DFT (LDA) run on Na2LiRhH6 [P-3m1] finished: hole mass (harmonic mean over directions) = 1.114 m_e, shear modulus (Hill average) = 15.09 GPa, Young's modulus (Hill average) = 36.54 GPa, elastic constant C11 = 55.82 GPa, elastic constant C12 = 11.57 GPa
r2SCAN+rVV10 run on ScB2N3 [P6_3/m, no. 176] finished: hole mass (harmonic mean over directions) = 1.093 m_e
DFT (r2SCAN) run on Sc3AlSe3S3 [R3, no. 146] finished: hole mass (harmonic mean over directions) = 0.488 m_e
mBJ run on potassium peroxide (KO) [Cmce, no. 64], +0.75% [100] uniaxial strain finished: hole mass (harmonic mean over directions) = 7.369 m_e
rev-vdW-DF2 run on phosphoryl bromide (POBr3) [Aem2, no. 39] finished: hole mass (harmonic mean over directions) = 1.883 m_e
DFT (LDA) run on RbBrCl2 [R-3m, no. 166] finished: hole mass (harmonic mean over directions) = 2.155 m_e, shear modulus (Hill average) = 9.44 GPa, Young's modulus (Hill average) = 24.63 GPa, elastic constant C11 = 36.33 GPa, elastic constant C12 = 16.26 GPa
mBJ run on Cd3BeTe4 [R3m, no. 160] finished: hole mass (harmonic mean over directions) = 0.337 m_e
DFT (LDA) run on ordered ZnSiAs1.5Sb0.5 [C2, no. 5] finished: hole mass (harmonic mean over directions) = 0.126 m_e